DFT results

a-In2O3:O_i, at a site where it rests at charge 0 as a peroxide ion, with O bonded to In at 2.16 Å, In at 2.22 Å, and O bonded to In at 2.11 Å, In at 2.33 Å, In at 2.53 Å | DD-PBE0 (remark: a learned potential made the glass; not checked against measurements, and a related check on crystals missed; a single hole may be bound too weakly; one site in one model) | charge-state transition level (0/−) under the CBM: 0.65 eV | charge-state transition level (−/2−) under the CBM: 1.27 eV | charge-state transition level (0/−) referenced to the VBM: 2.00 eV | charge-state transition level (−/2−) referenced to the VBM: 1.39 eV